{"formula": "V_O–N complex near the a-HfO2/a-SiO2 interface", "case": "distance from interface 1 into the amorphous HfO2: 5.5 Å", "xc": "r2SCAN meta-GGA", "remark": "one site in one model; the same calculation in HSE06 missed its lab check", "E_t − E_v (0/-1), a-HfO2 [eV]": 1.62}
{"formula": "interstitial Ag near the interface of amorphous HfO2 on amorphous InGaZn4O7", "case": "3.7 Å into the amorphous InGaZn4O7 from interface 2, bonded to 4 O at charge +5, bonded to 3 O + 3 Zn at charge +1", "xc": "HSE06 hybrid DFT", "remark": "one site in one model; a metastable level; the glass itself may hold the carrier; includes a wider rearrangement of the stack; involves a charge at which the stack's own anions bond to each other; the defect moves or rebonds away from this site; its depth differs with its charge", "E_t − E_v (+3/+2), a-HfO2 [eV]": 1.55, "separation between the amorphous HfO2 conduction-band edge and the +3/+2 trap level, E_C − E_t [eV]": 4.01}